First-principles data

| compound | space group | system | method | remark | E_surf [J/m^2] |
|---|---|---|---|---|---|
| ScGeTe3 | R-3 | (0001) surface | r²SCAN+rVV10 | - | 0.14 |
| PtO | P42/mmc | (110) surface | DFT (PBEsol) | - | 1.07 |
| rhombohedral mercury (011̄5) surface | - | - | r²SCAN+rVV10 | - | 0.53 |
| MoNi9Zn2 | P4/mmm | (100) surface | DFT (r2SCAN) | - | 2.46 |
| Bi12GaO20 | I23 | (210) surface | r²SCAN+rVV10 | - | 0.78 |
| Mn2In2O7 | Fd-3m | (331) surface | DFT (r2SCAN) | may be polar | 1.59 |
| orthorhombic W₂OsB₂ (221) surface | Pnnm, #58 | - | DFT (r2SCAN) | - | 2.54 |
| monoclinic SnGe₄O₉ (110) surface | C2, #5 | - | DFT (r2SCAN) | may be polar | 0.99 |
| tetragonal Hf₃SiO₈ (100) surface | I4̄2m, #121 | - | DFT (r2SCAN) | - | 1.53 |
| Ti3SnO | Cmcm | (130) surface | DFT (r2SCAN) | - | 1.16 |
| monoclinic Er₂Mo₂C₃ (311̄) surface | C2/m, #12 | - | DFT (r2SCAN) | - | 1.69 |
| orthorhombic GdTa₃O₉ (100) surface | Pnma, #62 | - | DFT (r2SCAN) | - | 1.32 |
| CaAu2Si | P21/c | (011) surface | DFT (r2SCAN) | - | 0.84 |
| tetragonal Zr₃Si (121) surface | P4₂/n, #86 | - | DFT (PBEsol) | - | 2.09 |
| monoclinic La₄PtO₈ (111) surface | C2/m, #12 | - | r²SCAN+U+rVV10 | - | 1.05 |
| ScMg2 | Cmcm | (021) surface | DFT (r2SCAN) | - | 0.97 |